{"compound": "4H-SiC", "system": "Ga–S complex (Ga_{Si}–S_{C}), 4H polytype, charge 0, spin 1/2, on the hexagonal site of C and the hexagonal site of Si, about C1 symmetry, nucleus: C with 4 Si at 1.87 to 1.90 Å, 4.52 Å from the atom with the most spin", "method": "PBEsol on HSE06 geometries", "remark": "may not be the lowest state of this charge; the cell is far too small for this state; sensitive to the k-mesh; rough, as it's sensitive to the k-mesh", "carbon-13 contact hyperfine coupling [MHz]": 33.6, "dipolar ¹³C hyperfine coupling constant T (A∥ = a_iso + 2T) [MHz]": 0.50}